Computed values

At the rSCAN level, ordered Cd0.5Zn0.5Al2O4 (F-43m) (remark: doubtful) shows a harmonic average of the effective mass of holes over crystal directions of 0.942 m_0.
At the rev-vdW-DF2 level, CdSn2GeO4 (Cm) (same cell size and shape as MgSn2GeO4) shows a harmonic average of the effective mass of holes over crystal directions of 1.668 m_0.